Calculated properties

[EAM (force field)] Co3FePd3 (010) surface [Imm2], 5.3 Å slab: surface energy per unit area = 1.8 J m-2
[DFT-r2SCAN] InNi2Pu2 (100) surface [P4/mbm], 3.5 Å slab (remark: not the ground state; doubtful: it includes the strain energy of another functional's geometry): surface energy per unit area = 1.0 J m-2
[PET-MAD-S 1.6 (machine-learned potential)] AgGa2Pt2 (101) surface [P4/mbm], 10.5 Å slab: surface energy per unit area = 1.3 J m-2
[r2SCAN+rVV10] CoGe3Ti4 (101) surface [I4/mcm], 11.0 Å slab (remark: doubtful: it includes the strain energy of another functional's geometry): surface energy per unit area = 2.1 J m-2
[PET-OMat-S (machine-learned potential)] ordered TlCl0.6Br0.4 (010) surface [C2/m], 4.4 Å slab: surface energy per unit area = 0.1 J m-2
[DFT-r2SCAN] BeHgS2 (11-20) surface [R3m], 5.6 Å slab: surface energy per unit area = 0.2 J m-2
[DFT (LDA)] Al5NAs4 [Cm], (010) surface, 7.7 Å film (remark: doubtful: it includes the strain energy of another functional's geometry): surface energy per unit area = 0.8 J m-2
[optB88-vdW] Nb5V (010) surface [C2/m], 13.6 Å slab (remark: doubtful: it includes the strain energy of another functional's geometry): surface energy per unit area = 2.1 J m-2
[MACE-MPA-0 (machine-learned potential)] CuNiSb2 (10-10) surface [P-3m1], 14.0 Å slab: surface energy per unit area = 0.6 J m-2
[r2SCAN+D3(BJ)] La5Ga2 [C2/c], (100) surface, 8.0 Å film: surface energy per unit area = 1.0 J m-2
[PET-OMat-S (machine-learned potential)] AuSbSn (001) surface [P2_13], 10.0 Å slab: surface energy per unit area = 0.4 J m-2
[DFT-PBEsol] CoIr3 (100) surface [Imm2], 4.0 Å slab: surface energy per unit area = 3.3 J m-2
[N12] Ag5Al2 (10-11) surface [R-3m], 12.5 Å slab (remark: doubtful: it includes the strain energy of another functional's geometry): surface energy per unit area = 1.0 J m-2
[HSE12s] Al5P2Sb3 [I-4m2], (100) surface, 8.3 Å film (remark: doubtful: it includes the strain energy of another functional's geometry): surface energy per unit area = 0.7 J m-2
[SevenNet-l3i5 (machine-learned potential)] BaCaGa2Pt2 (11-20) surface [P-3m1], 6.6 Å slab: surface energy per unit area = 0.7 J m-2
[vdW-DF-cx] FeHf2PtSb2 (110) surface [I-42d], 10.9 Å slab (remark: doubtful: it includes the strain energy of another functional's geometry): surface energy per unit area = 2.0 J m-2
[WC] Nb2Ru (11-20) surface [P-3m1], 9.0 Å slab (remark: doubtful: it includes the strain energy of another functional's geometry): surface energy per unit area = 2.6 J m-2
[DFT-r2SCAN] MgRu5Y6 (001) surface [Immm], 14.4 Å slab: surface energy per unit area = 1.7 J m-2
[DFT (LDA)] NScTi (010) surface [Pnma], 9.4 Å slab (remark: doubtful: it includes the strain energy of another functional's geometry): surface energy per unit area = 2.3 J m-2
[HISS] Cu5Rh (100) surface [Cmmm], 7.3 Å slab (remark: doubtful: it includes the strain energy of another functional's geometry): surface energy per unit area = 1.6 J m-2
[DFT-r2SCAN] CuAlSe2 (copper aluminum selenide) [R3m], (11-20) slab, 7.9 Å slab: surface energy per unit area = 0.3 J m-2
[PET-OMat-S (machine-learned potential)] CoPdSb2 (10-10) surface [P-3m1], 10.3 Å slab: surface energy per unit area = 0.8 J m-2
[PET-MAD-S 1.6 (machine-learned potential)] ordered Ba0.5Ca0.5Te2 (100) surface [P4/nbm], 13.8 Å slab: surface energy per unit area = 0.4 J m-2
[DFT-PBEsol] Ag2Al6Ga (100) surface [C2/m], 4.2 Å slab: surface energy per unit area = 1.1 J m-2
[DFT-r2SCAN] GaInLaY (110) surface [P4mm], 5.2 Å slab: surface energy per unit area = 0.9 J m-2
[DFT-r2SCAN] Sc3RhGa3Si2 [P-62m], (10-10) surface, 11.3 Å film: surface energy per unit area = 1.4 J m-2
[SevenNet-0 (machine-learned potential)] AuNiSn3 (001) surface [P2_1/c], 8.4 Å slab: surface energy per unit area = 0.3 J m-2
[DFT-PBEsol] BiCl6CoRb (11-20) surface [P312], 10.0 Å slab: surface energy per unit area = 0.1 J m-2
[DFT (LDA)] Ni2Si2TaTi (010) surface [Amm2], 3.9 Å slab (remark: doubtful: it includes the strain energy of another functional's geometry): surface energy per unit area = 2.5 J m-2
[PET-OMat-S (machine-learned potential)] La5Ag4 [C2/m], (010) surface, 6.0 Å film: surface energy per unit area = 0.7 J m-2
[DFT (LDA)] LuO2Sc (11-20) surface [R-3m], 8.6 Å slab (remark: doubtful: it includes the strain energy of another functional's geometry): surface energy per unit area = 1.3 J m-2
[DFT-PBEsol] Al3Zn (110) surface [P4/mmm], 8.0 Å slab: surface energy per unit area = 1.1 J m-2